When an ordered monolayer of the carboxylic acid C5H10O2 (R-COOH → RCOO* + H*, R = butyl, H* on a surface anion) on clean α-Al2O3(0001) surface (2.56 molecules per nm², 1 per cell) is calculated with BEEF-vdW on rev-vdW-DF2 geometries (remark: not checked against measurements), the reaction energy per molecule (from the uncoated surface and the gas, negative if favourable) is -2.23 eV.

We ran BEEF-vdW on rev-vdW-DF2 geometries on an ordered monolayer of the thiol C11H24OS (R-SH → RS* + ½ H2, R = 11-hydroxyundecyl) on bare (110)-oriented tungsten surface (4.72 molecules per nm², 1 per cell) (remark: not checked against measurements) and found that its reaction energy per molecule (from the uncoated surface and the gas, negative if favourable) is -2.85 eV and its work function of the uncoated surface is 5.07 eV.

When an ordered monolayer of the alcohol C12H26O (R-OH → RO* + ½ H2, R = dodecyl) on bare (111)-oriented copper surface (3.64 molecules per nm², 1 per cell) is calculated with BEEF-vdW on rev-vdW-DF2 geometries (remark: not checked against measurements), the reaction energy per molecule (from the uncoated surface and the gas, negative if favourable) is -0.81 eV and the work function of the uncoated surface is 4.99 eV.

When an ordered monolayer of the carboxylic acid C13H10O2 (R-COOH → RCOO* + H*, R = biphenyl-4-yl, H* on a surface anion) on adsorbate-free monoclinic WO3(001) surface (3.69 molecules per nm², 2 per cell) is calculated with BEEF-vdW on rev-vdW-DF2 geometries (remark: not checked against measurements; protons moved, so the layer isn't quite the equation's product), the reaction energy per molecule (from the uncoated surface and the gas, negative if favourable) is -1.26 eV.

When an ordered monolayer of the phosphonic acid C11H25O3P (R-PO(OH)2 → RPO3H* + ½ H2, R = undecyl) on bare (0001)-oriented ruthenium surface (3.97 molecules per nm², 1 per cell) is calculated with rev-vdW-DF2 (remark: not checked against measurements), the reaction energy per molecule (from the uncoated surface and the gas, negative if favourable) is -2.88 eV, the reaction energy per area (from the uncoated surface and the gas, negative if favourable) is -11.4 eV/nm² and the work function of the uncoated surface is 5.34 eV.

When an ordered monolayer of the sulfonic acid C6H6O3S (R-SO3H → RSO3* + H*, R = phenyl, H* on a surface anion) on bare monoclinic HfO2(-111) (2.29 molecules per nm², 1 per cell) is calculated with BEEF-vdW on rev-vdW-DF2 geometries (remark: not checked against measurements), the reaction energy per molecule (from the uncoated surface and the gas, negative if favourable) is -2.93 eV.

When an ordered monolayer of the phosphonic acid C8H19O3P (R-PO(OH)2 → RPO3H* + H*, R = octyl, H* on a surface anion) on bare (101)-oriented anatase TiO2 substrate (5.17 molecules per nm², 2 per cell) is calculated with rev-vdW-DF2 (remark: not checked against measurements; protons moved, so the layer isn't quite the equation's product), the reaction energy per molecule (from the uncoated surface and the gas, negative if favourable) is -2.46 eV and the reaction energy per area (from the uncoated surface and the gas, negative if favourable) is -12.7 eV/nm².

We ran r2SCAN+rVV10 on rev-vdW-DF2 geometries on an ordered monolayer of the silanetriol C6H7F9O3Si (O-H* + R-Si(OH)3 → O-Si(OH)2R* + H2O, R = 1H,1H,2H,2H-perfluorohexyl) on hydroxylated α-quartz SiO2(0001) (9.7 geminal silanols/nm²) (2.44 molecules per nm², 1 per cell) (remark: not checked against measurements; the silanes aren't cross-linked) and found that its reaction energy per molecule (from the uncoated surface and the gas, negative if favourable) is -1.00 eV.

We ran r2SCAN+rVV10 on rev-vdW-DF2 geometries on an ordered monolayer of the thiol C4H10S (R-SH → RS* + ½ H2, R = butyl) on bare (111)-oriented iridium surface (4.49 molecules per nm², 2 per cell) (remark: not checked against measurements; a thicker slab probably binds a little more strongly) and found that its reaction energy per molecule (from the uncoated surface and the gas, negative if favourable) is -2.13 eV.

When an ordered monolayer of the phosphonic acid C11H25O3P (R-PO(OH)2 → RPO3H* + ½ H2, R = undecyl) on bare (110)-oriented molybdenum surface (4.09 molecules per nm², 2 per cell) is calculated with rev-vdW-DF2 (remark: not checked against measurements), the reaction energy per molecule (from the uncoated surface and the gas, negative if favourable) is -3.57 eV, the reaction energy per area (from the uncoated surface and the gas, negative if favourable) is -14.6 eV/nm² and the work function of the uncoated surface is 4.83 eV.

When an ordered monolayer of the phosphonic acid C12H27O3P (R-PO(OH)2 → RPO3* + H2, R = dodecyl) on pristine (100) face of TiN (3.74 molecules per nm², 1 per cell) is calculated with r2SCAN+rVV10 on rev-vdW-DF2 geometries (remark: not checked against measurements), the reaction energy per molecule (from the uncoated surface and the gas, negative if favourable) is -3.99 eV and the work function of the uncoated surface is 2.80 eV.

When an ordered monolayer of the phosphonic acid C2H7O3P (R-PO(OH)2 → RPO3H* + H*, R = ethyl, H* on a surface anion) on pristine (111) face of Cu2O (4.84 molecules per nm², 3 per cell) is calculated with optB88-vdW on rev-vdW-DF2 geometries (remark: not checked against measurements; a non-stoichiometric surface may be more stable; not every molecule is bonded to the surface; protons moved, so the layer isn't quite the equation's product; includes a rearrangement of the surface), the reaction energy per molecule (from the uncoated surface and the gas, negative if favourable) is -2.28 eV.

We ran r2SCAN+rVV10 on rev-vdW-DF2 geometries on an ordered monolayer of the phosphonic acid C6H7O3P (R-PO(OH)2 → RPO3* + H2, R = phenyl) on bare (0001)-oriented cobalt surface (3.81 molecules per nm², 2 per cell) (remark: not checked against measurements) and found that its reaction energy per molecule (from the uncoated surface and the gas, negative if favourable) is -1.74 eV and its work function of the uncoated surface is 5.11 eV.